DFT results

Within DFT (LDA), Ge2ScY2 (100) [#127] (14.5 Å film) is found to have a work function of 3.34 eV.